When a Si dangling bond (backed by three Si, a centre of the Pb family) with added F near the interface of HfO$_2$-on-SiO$_2$ double layer on Si(110) (0.9 Å into the Si from interface 1, the upper (110) face of Si against SiO2) is calculated with DFT-r2SCAN (remark: one site in one model; the site was built around H, so may be tight; a lower structure may be missing; not checked against measurements), the binding energy (positive if bound) relative to interstitial F 6.5 Å into the Si (Fermi level at the VBM of Si) is 1.98 eV, the binding energy (positive if bound) relative to interstitial F 6.5 Å into the Si (Fermi level at mid-gap of Si) is 2.44 eV and the binding energy (positive if bound) relative to interstitial F 6.5 Å into the Si (Fermi level at the CBM of Si) is 2.39 eV.